First-principles data

- zinc-blende gallium(III) arsenide, N in an interstitial position, charge 0, spin 1/2, about C2v symmetry, nucleus: As with 4 Ga at 2.43 to 2.46 Å, 3.67 Å from the atom with the most spin, mean of 4 alike: DD-PBE0 on HSE06 geometries (remark: the isotropic part lacks core polarization) ⁷⁵As isotropic hyperfine coupling constant a_iso 38.0 MHz, ⁷⁵As anisotropic HFCC (A∥ − A_iso)/2 7.60 MHz